Calculations on MnRuRhAl [F-43m] with DFT-r2SCAN yield a plasma frequency of 3.66 eV, a rms Fermi velocity of 3.80 ×10⁵ m/s and a resistivity times mean free path of 14.8 ×10⁻¹⁶ Ω m².
With DFT-r2SCAN, we obtain for BeMgH₄ [I4₁/amd, tetragonal] a quadrupole coupling size (Be) of 0.228 MHz, a highest NQR line (Be) of 0.114 MHz, a field gradient Vzz (H) of 1.05 ×10²¹ V/m², a field gradient's asymmetry (H) of 0.43, a quadrupole coupling size (H) of 0.073 MHz and a highest NQR line (H) of 0.062 MHz.
With DFT-r2SCAN, we obtain for wurtz-kesterite SnZnLi₂Se₄ a distance to the next valence band of 0.02 eV.
With DFT-r2SCAN, we obtain for Zr₅Y [Amm2, orthorhombic] a volume of 24.7 Å³ per atom.